We ran ωB97M-V//PBE0-D3(BJ) on the gas-phase reaction Ge(OMe)4 + H2O → Ge(OH)(OMe)3 + MeOH (remark: not checked against measurements) and found that its reaction enthalpy at 298 K is 1.7 kJ/mol, its Gibbs energy of reaction at 298 K and 1 bar is -7 kJ/mol, its Gibbs energy of reaction at 500 K and 1 bar is -14 kJ/mol and its Gibbs energy of reaction at 700 K and 1 bar is -21 kJ/mol.

When rutile TiO₂–ZrO₂ with (110) superlattice ordering (alternating 2 and 1 cation planes, relaxed to zero stress, space group P1̄, ideal rutile axes with a ≤ b, single-domain response at constant strain and 0 K) is calculated with DFT-LDA (remark: the same calculation in r2SCAN+rVV10 missed its lab check; the rutile cell can't hold a distortion that may lower it; undoped rutile TiO2 comes out much too soft), the lowest principal static permittivity is 29.2, the middle principal static permittivity is 78.3 and the highest principal static permittivity is 134.